First-principles data

Q: What does HSE06 give for cubic BaTiO3 in Pm-3m?
A: The computed band gap is 3.22 eV.
Experimentally, BaTiO3 (Pm-3m) has a band gap of 3.41 eV (thermal gap from high-temperature equilibrium conductivity (above 600 C), conductivity minimum vs PO2).